DFT results

| crystal | symmetry | theory | remark | E_form [eV per atom] |
|---|---|---|---|---|
| Bi2CoGeO6 | R3 | DFT-PBE | doubtful: it includes the strain energy of another functional's geometry | -1.12 |
| Mg4As2O9 | P-3c1 | DFT-PBE | - | -2.03 |
| Ga4TeSe2S | P3m1 | PBEsol+D3(BJ) | doubtful: it includes the strain energy of another functional's geometry | -0.46 |
| TiZrSr2O6 | Fm-3m | vdW-DF | - | -3.53 |
| CuInO2 | P4mm | DFT-r2SCAN | doubtful: it includes the strain energy of another functional's geometry | -0.82 |
| MgCu2SnTe4 | I-4 | PET-OMat-S (machine-learned potential) | - | -0.32 |
| Fe2MnAg6O6 | C2/c | PBE+U | - | -0.81 |
| HgZn2PBi | P4mm | DFT-PBE | doubtful: it includes the strain energy of another functional's geometry | 0.10 |